Task: estimate the RPBE//r2SCAN+rVV10 result for the reaction GaMe3 → GaMe2* + Me* (dissociative adsorption) on clean α-quartz SiO2(0001) with its dangling bonds closed by Si-O-Si linkages (1.44 nm² cell) (remark: not checked against measurements).
Answer: adsorption energy E_ads of the reactant (negative = exothermic) 0.28 eV

Q: What does r2SCAN+rVV10 give for the etch step COF2(g) → COF (on 1 Al and 1 O) + F (on 1 Al), with the surface's O-Al parted (COF2 breaking its C-F bond) on unpassivated surface of amorphous Al2O3 (1.11 nm² cell) (remark: not checked against measurements; one patch of a glass that a learned potential made; the adsorbed state is a chemically bound adduct; the path starts from an adduct)?
A: The adsorption energy E_ads before reaction (negative = exothermic) is -1.79 eV.

Q: What does r2SCAN+rVV10 give for the reaction O-H* + NbCl5 → O-NbCl4* + HCl (first ligand exchange) on hydroxylated m-HfO2(-111) slab carrying 2.3 terminal OH and 2.3 bridging OH groups per square nanometre (1.31 nm² cell) (remark: not checked against measurements; includes a rearrangement of the surface; other bonds change too)?
A: The adsorption energy E_ads of the reactant (negative = exothermic) is -3.03 eV.

Task: estimate the ωB97M-V//r2SCAN+rVV10 result for the ligand transfer F* + Al(C2H5)3 → C2H5* + AlF(C2H5)2, which hands C2H5 to a top Ga atom (originally bonded to 5 F) on GaF3(01-12) at its fivefold site (2.01 nm² cell) (remark: not checked against measurements).
Answer: E_ads before reaction (negative = bound) -2.77 eV, ΔEr from isolated reactants to desorbed products -0.66 eV, ΔE from separated reactants to adsorbed products, prior to desorption -2.81 eV, product desorption energy 2.14 eV and reaction energy from the separated reactants to the separated products, in the surface's lowest form found -0.83 eV

Task: estimate the rev-vdW-DF2//r2SCAN+rVV10 result for the etch step (*Ge)(*GeH)2Ge(CH3) + HCl(g) → (*Ge)(*GeH)GeCl(CH3) + *GeH2 (HCl breaking the Ge-Ge chain bond) on hydrogen-terminated germanium (110) with one Ge-H bond per top-layer atom (1.36 nm² cell) (remark: not checked against measurements).
Answer: adsorption energy E_ads before reaction (negative = exothermic) -0.16 eV, energy of the product state with respect to the non-interacting reactants 1.18 eV and reaction energy ΔE at the best site identified (product minus isolated reactants) 0.97 eV

Task: estimate the r2SCAN+rVV10 result for the reaction H2O(g) → OH* + H* (dissociative adsorption) at two top atoms that face each other across a trough (bare Si and bare Si) on otherwise H-covered Si(110) (1.25 nm² cell) (remark: not checked against measurements).
Answer: E_ads before reaction (negative = bound) -0.18 eV and overall reaction energy, from the separated reactants to the product -2.87 eV

Task: estimate the RPBE//r2SCAN+rVV10 result for the etch step (*N)2SiF2 + CHF3(g) → (*N)SiF3 + *N(CHF2) (CHF3 breaking the Si-N back bond; once the site has reacted with 1 HF; the site also has a dative bond to *NH2) on β-Si3N4(0001) with 6.0 NH2 and 6.0 NH per nm² (1.50 nm² cell) (remark: not checked against measurements).
Answer: adsorption energy E_ads before reaction (negative = exothermic) -0.04 eV and energy of the product state with respect to the non-interacting reactants 1.65 eV

Q: What does HSE06-D3(BJ)//r2SCAN+rVV10 give for the reaction O-H* + InMe3 → O-InMe2* + CH4 (first ligand exchange) on hydroxylated wurtzite-structure ZnO(10-10) slab with 3.0 on-top OH, 3.0 bridging OH and 3.0 H2O per nm² (1.34 nm² cell) (remark: not checked against measurements; other bonds change too)?
A: The E_ads before reaction (negative = bound) is -1.03 eV.

Task: estimate the RPBE//r2SCAN+rVV10 result for the reaction N-AlMe(OiPr)* + NH2 → N-Al(OiPr)(CH2)* + NH3 (hydrogen abstraction by a radical; following N-H* + AlMe2(OiPr) → N-AlMe(OiPr)* + CH4; the grafted Al is bonded to one N and one NH2 of the surface) on (10-10) face of AlN with all outermost Al singly NH2-terminated and all outermost N singly H-terminated (0.93 nm² cell) (remark: not checked against measurements).
Answer: adsorption energy E_ads of the reactant (negative = exothermic) 0.02 eV

Q: What does ωB97M-V//r2SCAN+rVV10 give for the reaction PH2C(CH3)3(g) → PHC(CH3)3* + H* (dissociative adsorption; PHC(CH3)3 goes to the Al atom and H to the Sb atom) at two bonded surface atoms (bare Al and bare Sb) on clean AlSb(110) surface (1.61 nm² cell) (remark: not checked against measurements)?
A: The E_ads before reaction (negative = bound) is -1.39 eV and the overall reaction energy, from the separated reactants to the product is -0.47 eV.

Q: What does RPBE//r2SCAN+rVV10 give for the ligand transfer Cl* + Hacac → acac* + HCl, which hands acac to a top Ga atom (originally bonded to 3 N and 2 Cl) on GaN(0001), with three Cl for every four top Ga atoms (1.05 nm² cell) (remark: not checked against measurements; the polar slab has an unscreened field)?
A: The E_ads before reaction (negative = bound) is 0.23 eV.